r2SCAN predicts that Mn substituting for Ta (next to 3 Nb and 5 W) in Ta3NbW8 (space group P3m1) (1 in 12) has a density of states within about 0.4 eV of the Fermi energy of 0.443 states/eV per atom. MS1 predicts that CaPtSi (space group P21/c) has a density of states within about 0.4 eV of the Fermi energy of 0.253 states/eV per atom. r2SCAN gives NiAl2O4 (space group Fd-3m) (remark: doubtful: the cells may be in different spin or electronic states, so their differences needn't come from the stated change) a density of states within about 0.4 eV of the Fermi energy of 0.430 states/eV per atom and a maximum atom-resolved spin moment of 1.625 Bohr magnetons. WC predicts that Zr4NbZn3 (space group P4/mmm) has a density of states within about 0.4 eV of the Fermi energy of 0.863 states/eV per atom. PBEsol predicts that a neutral N-site vacancy (V_N) (site 1 of 3) in BaFeN3 (space group P-1) (supercell size: 30 atoms) (remark: doubtful: the average over energy may be far from the value at the Fermi level itself, and can even change the other way) has a density of states within about 0.4 eV of the Fermi energy of 0.317 states/eV per atom and a spin polarization ratio near the Fermi energy of -16.05 %. PBEsol predicts that Fe substituting for Co in Pb2CoWO6 (space group C2/m) (1 in 4) (remark: not the ground state) has a density of states within about 0.4 eV of the Fermi energy of 0.306 states/eV per atom, a spin polarization ratio near the Fermi energy of -96.24 %, a cell spin magnetic moment of 13 Bohr magnetons and a maximum atom-resolved spin moment of 3.724 Bohr magnetons. PBEsol gives a Cu dopant on an Ag site (Cu_Ag) (4-fold site) in Ba2PdAg3Sb4 (space group P-4m2) (substituted fraction x = 1/12) a density of states within about 0.4 eV of the Fermi energy of 0.403 states/eV per atom. optB88-vdW predicts that a neutral Zr-on-Nb antisite in ZrNb2P (space group Cmcm) (24-atom cell) has a density of states within about 0.4 eV of the Fermi energy of 0.631 states/eV per atom. HSE06 predicts that Ag5Al3 (space group C2/m) has a density of states within about 0.4 eV of the Fermi energy of 0.203 states/eV per atom. r2SCAN predicts that a neutral Mg vacancy in MgZnGa6 (space group P4/mmm) (32-atom cell) has a density of states within about 0.4 eV of the Fermi energy of 0.353 states/eV per atom. r2SCAN predicts that a Pd dopant on a Pt site (Pd_Pt) (14-fold site) in Pt3Ni4Ge4 (space group P3m1) (substituted fraction x = 1/9) has a density of states within about 0.4 eV of the Fermi energy of 0.436 states/eV per atom. HSE06 predicts that Ba4Ag2O (space group P21/m) has a density of states within about 0.4 eV of the Fermi energy of 0.560 states/eV per atom. HSE06 predicts that an Al dopant on an In site (Al_In) (8-fold site) in IrIn3 (space group P42/mnm) (substituted fraction x = 1/24) has a density of states within about 0.4 eV of the Fermi energy of 0.199 states/eV per atom. optB88-vdW predicts that a Zr dopant on a Ca site (Zr_Ca) (site 1 of 3) in ordered Sr0.25Ca0.75Mg (space group P4/mmm) (with 16.7% zirconium) has a density of states within about 0.4 eV of the Fermi energy of 0.850 states/eV per atom. HSE06 predicts that Au substituting for Ni (next to 4 Fe and 8 Ni) in FeCo2Ni2 (space group I4mm) (25% Au) (remark: doubtful: the cell isn't fully relaxed) has a density of states within about 0.4 eV of the Fermi energy of 0.369 states/eV per atom, a spin polarization ratio near the Fermi energy of -40.32 %, a cell spin magnetic moment of 16.76 Bohr magnetons and a maximum atom-resolved spin moment of 3.390 Bohr magnetons. PBEsol gives CoNi5Al9 (space group R3) a density of states within about 0.4 eV of the Fermi energy of 0.347 states/eV per atom and an enthalpy of mixing ΔH_mix from the P-3m1 end members Co2Al3 and Ni2Al3 of -5.640 meV/atom.